Si vacancy near the pseudomorphic Si0.5Ge0.5/Si(001) interface, 4.8 Å on the Si side of interface 1, site bonded to 4 Si atoms by r2SCAN meta-GGA (remark: one site in one model; the same calculation in HSE06 missed its lab check) => Hubbard U of the defect level, U_eff, with q = 0 as the middle charge state 0.40 eV, Hubbard U of the defect level, U_eff, with q = -1 as the middle charge state 0.11 eV
extra O atom at an interstitial site near the amorphous HfO2/amorphous InGaZn4O7 interface, in amorphous InGaZn4O7, 5.1 Å from interface 2, coordinated by 2 Ga and 2 Zn in charge state 0 and by 2 Ga and 2 Zn in charge state -2 by HSE06 hybrid DFT (remark: one site in one model; the defect moves or rebonds away from this site; this method missed its lab check) => Hubbard U of the defect level, U_eff, with q = -1 as the middle charge state -0.62 eV
Hf-site In near the a-HfO2/a-InGaZnO4 interface, d = 2.1 Å from interface 1 into a-HfO2, local coordination 7 × O by TASK (remark: one site in one model; involves a charge at which the stack's own anions bond to each other; the same calculation in HSE06 missed its lab check) => Hubbard U of the defect level, U_eff, with q = 0 as the middle charge state -0.16 eV
interstitial O near the interface of amorphous SiO2 on amorphous InGaZnO4, 1.8 Å into the amorphous SiO2 from interface 1, bonded to 2 Si at charge +2, bonded to 2 Si at charge -2 by TASK (remark: one site in one model; includes a wider rearrangement of the stack; the defect moves or rebonds away from this site; not converged with the cell's size; an unsure charge correction; its depth differs with its charge; the same calculation in HSE06 missed its lab check) => Hubbard U of the defect level, U_eff, with q = +1 as the middle charge state -0.25 eV
extra H atom at an interstitial site near the amorphous HfO2/amorphous SiO2 interface, 4.0 Å from interface 1 in a-HfO2, bonded to 1 O for q = +2 and to 3 Hf for q = -1 by TASK (remark: one site in one model; the H stays a proton, with its electrons on the stack's own atoms; not converged with the cell's size; the same calculation in HSE06 missed its lab check) => Hubbard U of the defect level, U_eff, with q = +1 as the middle charge state 5.92 eV
interstitial boron near the interface between Si4O5N2 and Si(001), 0.5 Å into the amorphous Si4O5N2 from interface 2, bonded to 1 O + 2 Si at charge +1, bonded to 1 N + 1 O + 1 Si at charge -1 by r2SCAN meta-GGA (remark: one site in one model; its depth differs with its charge; the same calculation in HSE06 missed its lab check) => Hubbard U of the defect level, U_eff, with q = +1 as the middle charge state 3.10 eV
Si on C's site near the interface of nitrided SiO2 on the polar faces of 4H-SiC, 3.8 Å into the 4H-SiC from interface 1, the Si face, (0001), of 4H-SiC against nitrided SiO2, at a site bonded to 4 Si by TASK (remark: one site in one model; the same calculation in HSE06 missed its lab check) => Hubbard U of the defect level, U_eff, with q = +1 as the middle charge state 0.54 eV
vacant Al site near the interface of SiO2 on both polar faces of Al0.25Ga0.75N, 0.6 Å into the Al0.25Ga0.75N from interface 1, the metal face, (0001), of Al0.25Ga0.75N against SiO2, at a site bonded to 3 N + 1 O by HSE06 hybrid DFT (remark: one site in one model; includes a wider rearrangement of the stack; a broken-symmetry spin state; this method missed its lab check) => Hubbard U of the defect level, U_eff, with q = +1 as the middle charge state 0.41 eV, Hubbard U of the defect level, U_eff, with q = 0 as the middle charge state -0.81 eV